Calculated properties

* Co at the Σ3 (111)[1-10] symmetric tilt grain boundary in bcc W, one solute atom per 0.70 nm²: DFT (PBEsol) (remark: the same calculation in r2SCAN missed its lab check) solute segregation energy to the lowest-energy site from a substitutional site in bulk W (negative if bound) -1.93 eV